{"formula": "MnFe6Ge6", "sg": "P6/mmm", "xc": "r2SCAN meta-GGA", "mean phonon frequency ⟨ω⟩ for Mn atoms [cm⁻¹]": 99, "mean phonon frequency ⟨ω⟩ for Fe atoms [cm⁻¹]": 218, "mean phonon frequency ⟨ω⟩ for Ge atoms [cm⁻¹]": 165}
{"formula": "chromium titanium sulfide Cr2TiS4", "sg": "#12", "xc": "r2SCAN meta-GGA", "⟨ωph⟩ [cm⁻¹]": 241, "Debye temperature from the mean lattice vibrational frequency [K]": 463, "largest gap in the phonon spectrum [cm⁻¹]": 0, "energy of zero-point lattice vibrations [meV atom⁻¹]": 44.9, "isochoric specific heat capacity (298 K) [J/(g K)]": 0.553}
{"formula": "rubidium thorium oxide Rb4ThO4", "sg": "#12", "xc": "r2SCAN meta-GGA", "mean phonon frequency ⟨ω⟩ for Rb atoms [cm⁻¹]": 92, "mean phonon frequency ⟨ω⟩ for Th atoms [cm⁻¹]": 120, "mean phonon frequency ⟨ω⟩ for O atoms [cm⁻¹]": 295}
{"formula": "β-niobium hemicarbide", "xc": "r2SCAN meta-GGA", "mean phonon frequency ⟨ω⟩ for Nb atoms [cm⁻¹]": 200, "mean phonon frequency ⟨ω⟩ for C atoms [cm⁻¹]": 593}